{"formula": "AsTaO₄", "sg": "Cmcm, orthorhombic", "xc": "PBE", "formation energy [eV/atom]": -2.05}
{"formula": "Ti2CN", "sg": "P-3m1", "xc": "r2SCAN", "formation energy [eV/atom]": -1.53}
{"formula": "SnWTe4", "sg": "P2/m", "xc": "LDA", "remark": "doubtful: it includes the strain energy of another functional's geometry", "formation energy [eV/atom]": 0.01}
{"formula": "Nb₃AlC₂", "sg": "P6₃/mmc, hexagonal", "xc": "PBEsol", "formation energy [eV/atom]": -0.65}
{"formula": "Al₅P₄As", "sg": "I-4, tetragonal", "xc": "PBEsol", "formation energy [eV/atom]": -0.55}
{"formula": "HoNi₆Ge₄Si₂", "sg": "P6/mmm, hexagonal", "xc": "PBE", "formation energy [eV/atom]": -0.45}
{"formula": "ZrTi₅C₂N₂", "sg": "C2, monoclinic", "xc": "MACE-MPA-0 (machine-learned potential)", "formation energy [eV/atom]": -1.10}
{"formula": "CoNi₂Si₆", "sg": "I4/mmm, tetragonal", "xc": "PBE", "formation energy [eV/atom]": -0.42}
{"formula": "Cs₂IBr", "sg": "P4/mmm, tetragonal", "xc": "PBE", "formation energy [eV/atom]": -1.74}
{"formula": "K₂CrVF₁₀", "sg": "Pmc2₁, orthorhombic", "xc": "PBE+U", "formation energy [eV/atom]": -3.02}
{"formula": "SrTiB₄C₄", "sg": "P4/m, tetragonal", "xc": "PBEsol", "formation energy [eV/atom]": -0.15}
{"formula": "Cr3Si-type V₃Ge", "xc": "PBE", "formation energy [eV/atom]": -0.33, "observed": "formation enthalpy = -141.2 kJ/mol (cubic, 298 K)"}